First-principles data

KLaTi2O6 (P4/mmm), neutral La vacancy, 40-atom cell; optB88-vdW (remark: doubtful: the moment doesn't fit the electron count, so bands are partly filled on this k-mesh); net spin moment of the cell 1.37 μB; largest spin moment on one atom 0.094 μB